{"compound": "Cu3KSSe", "space_group": "P3m1", "method": "MS0", "electron effective mass [electron masses]": 0.38}
{"compound": "SnGa2ZnO6", "space_group": "P-3m1", "method": "HSE06+D3(BJ)", "electron effective mass [electron masses]": 0.32}
{"compound": "AlInZn3S6", "space_group": "R3m", "method": "r2SCAN+D3(BJ)", "remark": "doubtful: the gap is so narrow that the bands may be inverted", "electron effective mass [electron masses]": 0.17}
{"compound": "CaSrO2", "space_group": "I4_1/amd", "method": "r2SCAN meta-GGA", "electron effective mass [electron masses]": 0.55}